Computed values

HSE06 on r2SCAN geometries gives an O atom (bonded to 2 Ga and 2 Zn; 3.20 Å from the defect) at an O vacancy (charge 0; the missing O was bonded to 2 In, 1 Ga and 1 Zn; nearest metals Zn at 1.5 Å, In at 1.9 Å, Ga at 2.1 Å, In at 3.0 Å and Ga at 3.6 Å) in a-InGaZnO$_{4}$ (cooling rate 3 K/ps) (remark: such values missed their lab check; a learned potential made the glass; includes a lasting rearrangement of the glass) a ¹⁷O quadrupole coupling C_Q (eQV_zz/h) of 3.26 MHz.